First-principles data

When ZrSiC2 [P63mc] (-2.25% biaxial strain in the (0001) plane) is calculated with DFT-r2SCAN, the calculated minimum vertical band gap is 1.079 eV.